r2SCAN run on tetragonal CaCoNiB₂ (I4̄m2, #119) finished: colour CIELAB (L*) = 74, colour CIELAB (a*) = -2, colour CIELAB (b*) = 12, colour CIELAB (C*) = 12
r2SCAN+U run on BaNd2CoO5 (Immm) (remark: 4f levels left out) finished: calculated least direct gap = 2.22 eV
r2SCAN+U run on orthorhombic NaUO₂Cl₂ (Amm2, #38) finished: sizes of spin moments (with spin-orbit coupling, U) = 0.84 μB
r2SCAN run on Hf5Ir3 (P6122) finished: energy of formation = -0.87 eV/atom
r2SCAN+rVV10 run on monoclinic C₆H₈Cl₂N₂Pd (P2/c, #13) finished: nearest neighbours (N–H) = 1.02 Å, nearest neighbours (H–C) = 1.08 Å, nearest neighbours (C–C) = 1.38 Å, nearest neighbours (N–Pd) = 2.03 Å, nearest neighbours (H–Cl) = 2.32 Å
r2SCAN run on tetragonal Hf₂TiZn₃ (P4/mmm, #123) (remark: metallic, and in good metals electrons carry most of the heat) finished: bulk over shear modulus = 2.25, longitudinal sound speed = 4.49 km/s, transverse sound speed = 2.37 km/s, mean sound speed = 2.65 km/s, Debye temperature = 308 K, minimum lattice thermal conductivity = 0.78 W/(m K)
r2SCAN run on Mg2Ni3Ge2 (Pmma) finished: unscreened plasma energy of free electrons = 3.43 eV, least unscreened plasma energy over polarisations = 2.39 eV, lowest plasmon = 16.48 eV, plasmonic quality −ε1/ε2 at 633 nm = 0.32, sunlight absorbed by an opaque piece = 42 %, daylight through a 10 nm film = 30 %
r2SCAN run on orthorhombic La₂Ir₂Al (Immm, #71) finished: bulk modulus = 104 GPa
r2SCAN run on orthorhombic Th₃MoN₆ (Cmc2₁, #36) finished: electrons per atom (filled shells, Th 6d) = 1.7, band centre from the valence band top (filled shells, Th 6d) = -2.58 eV, electrons per atom (filled shells, Th 5f) = 0.6, band centre from the valence band top (filled shells, Th 5f) = -1.36 eV, electrons per atom (filled shells, Mo 4d) = 3.8, band centre from the valence band top (filled shells, Mo 4d) = -3.76 eV
r2SCAN run on Ni3Zn3Ga (R-3m) (remark: metallic, and in good metals electrons carry most of the heat) finished: electronic thermal conductivity by Wiedemann Franz at 300 K = 47 W/(m K), bulk over shear modulus = 2.86, longitudinal sound speed = 5.12 km/s, transverse sound speed = 2.50 km/s, mean sound speed = 2.81 km/s, Debye temperature = 356 K, minimum lattice thermal conductivity = 1.0 W/(m K)
r2SCAN+rVV10 run on Gd6NiTe2 (P-62m) finished: electrons per atom (filled shells, Gd 5d) = 2.3, band centre from the Fermi level (filled shells, Gd 5d) = -1.90 eV, electrons per atom (filled shells, Gd 4f) = 7.0, band centre from the Fermi level (filled shells, Gd 4f) = -5.67 eV, electrons per atom (filled shells, Ni 3d) = 8.8, band centre from the Fermi level (filled shells, Ni 3d) = -1.94 eV
r2SCAN run on orthorhombic V₃MnRu₄ (Pmmm, #47) finished: elastic constant (C11) = 390 GPa, elastic constant (C12) = 182 GPa, elastic constant (C13) = 187 GPa, elastic constant (C22) = 383 GPa, elastic constant (C23) = 156 GPa, elastic constant (C33) = 408 GPa